DFT results

formula; method; remark; 200 °C forward rate constant, log10(k/s⁻¹); 300 °C forward rate constant, log10(k/s⁻¹); 400 °C forward rate constant, log10(k/s⁻¹); base-10 logarithm of the per-site reverse rate constant in s⁻¹ at 300 °C and unit coverages
the reaction CH3C(CH2)(CH3)NH2* → CH3C(CH)(CH3)NH2* + H* on W(110); harmonic transition-state theory on RPBE//rev-vdW-DF2; -; 8.0; 8.9; 9.6; 2.4
SiH* + * → H* + Si* on Ir(100), with * a surface site; harmonic transition-state theory on r2SCAN+rVV10//rev-vdW-DF2; the same calculation in rev-vdW-DF2 missed its lab check on barriers; 4.3; 5.9; 7.0; 4.3